First-principles data

Q: What does GGA-PBEsol give for a neutral Hg-on-Cd antisite in CdHgSeTe (R3m) (28-atom cell, from the pure elements)?
A: The formation energy is 0.5 eV.

Q: What does OFR2 give for the neutral titanium vacancy (site 5 of 5) in Cu8WTi7 (Amm2) (32-atom supercell, referenced to the pure elements) (remark: doubtful: it includes the strain energy of another functional's geometry)?
A: The formation energy is 2.8 eV.

Q: What does r²SCAN give for a neutral selenium interstitial in HgCd4SSe4 (Imm2) (30-atom supercell, referenced to the pure elements)?
A: The formation energy is 1.4 eV.

Task: estimate the GGA-PBEsol result for a neutral gallium-on-iron antisite defect in Ga2CoIr2FeHf2 (P-4m2) (32-atom supercell, referenced to the pure elements) (remark: doubtful).
Answer: formation energy 0.9 eV

Q: What does r²SCAN give for a neutral In vacancy (site 3 of 3) in a sheet of In7GaSe8 (32-atom cell, from the pure elements)?
A: The formation energy is 2.8 eV.

Q: What does PET-OMAD-S (machine-learned potential) give for a neutral Mg vacancy (next to 4 Mg and 4 Zr) in Mg2ZrRh (F-43m) (32-atom cell, from the pure elements)?
A: The formation energy is -0.3 eV.

Q: What does r2SCAN+rVV10 give for the neutral sodium vacancy (site 2 of 2) in Na3Sr2CaSb2Bi (Amm2) (36-atom supercell, referenced to the pure elements) (remark: doubtful: it includes the strain energy of another functional's geometry)?
A: The formation energy is 1.6 eV.

Q: What does HSE06 give for a neutral Ni-on-Ti antisite in TiNi2Al (P63/mmc) (32-atom cell, from the pure elements) (remark: doubtful: it includes the strain energy of another functional's geometry)?
A: The formation energy is 2.2 eV.

Q: What does GGA-PBEsol give for a neutral Bi vacancy in Y4BiTe3 (Cmmm) (32-atom cell, from the pure elements)?
A: The formation energy is 2.8 eV.

Task: estimate the GGA-PBEsol result for a neutral hafnium-on-iridium antisite defect in Au3Ir2Hf3 (P-62m) (24-atom supercell, referenced to the pure elements) (remark: doubtful).
Answer: formation energy 3.3 eV

Q: What does r²SCAN give for a neutral platinum-on-zinc antisite defect in Zn4Pt4Mg5 (P-1) (26-atom supercell, referenced to the pure elements)?
A: The formation energy is -0.4 eV.

Task: estimate the GGA-PBEsol result for a neutral tin-on-gold antisite defect (6-fold site) in Sn2GaAu7Sb2 (I4/mmm) (24-atom supercell, referenced to the pure elements) (remark: doubtful).
Answer: formation energy 0.3 eV

Task: estimate the GGA-PBEsol result for the neutral silicon vacancy in MoGeSi (P4/nmm) (24-atom supercell, referenced to the pure elements).
Answer: formation energy 2.8 eV

Task: estimate the GGA-PBEsol result for the neutral zirconium vacancy (14-fold site) in Zr4O (Pm-3m) (supercell of 40 atoms, under oxygen-rich conditions).
Answer: formation energy 0.9 eV

Q: What does r²SCAN give for the neutral palladium vacancy (site 5 of 5) in Pd14VMg (P4/mmm) (32-atom supercell, referenced to the pure elements)?
A: The formation energy is 1.4 eV.

Q: What does r²SCAN give for a neutral Sc vacancy (12-fold site) in Sc5Pd2Au (I4/mcm) (32-atom cell, from the pure elements)?
A: The formation energy is 2.1 eV.

Q: What does GGA-PBEsol give for the neutral lanthanum vacancy (next to 10 Pt and 8 Zn) in Zn5Pt5La2 (Pmmm) (24-atom supercell, referenced to the pure elements)?
A: The formation energy is 4.8 eV.

Task: estimate the HSE06 result for the neutral aluminum vacancy (site 3 of 6) in Al6InScN8 (P3m1) (48-atom supercell, referenced to the pure elements) (remark: doubtful: it includes the strain energy of another functional's geometry).
Answer: formation energy 9.5 eV

Task: estimate the MACE-MPA-0 (machine-learned potential) result for a neutral Rh-on-Ir antisite in Ir2RhPt (P4/mmm) (32-atom cell, from the pure elements).
Answer: formation energy -0.2 eV

Task: estimate the GGA-PBEsol result for a neutral Sb vacancy (next to 1 Ga and 3 In) in In4GaAs3Sb2 (Cm) (30-atom cell, from the pure elements).
Answer: formation energy 1.6 eV

Task: estimate the SevenNet-0 (machine-learned potential) result for the neutral rhodium vacancy (4-fold site) in GaRh5S8 (I-4m2) (28-atom supercell, referenced to the pure elements).
Answer: formation energy 0.8 eV

Task: estimate the PET-OMat-S (machine-learned potential) result for the neutral germanium vacancy in ZnRb2Ge (Cmcm) (32-atom supercell, referenced to the pure elements).
Answer: formation energy 1.6 eV

Q: What does GGA-PBEsol give for the neutral beryllium vacancy in zincblende beryllium polonide (supercell of 32 atoms, under beryllium-rich conditions)?
A: The formation energy is 1.0 eV.

Q: What does OFR2 give for the neutral chlorine vacancy in PdRb2F3Cl (Amm2) (28-atom supercell, referenced to the pure elements) (remark: doubtful: it includes the strain energy of another functional's geometry)?
A: The formation energy is 2.7 eV.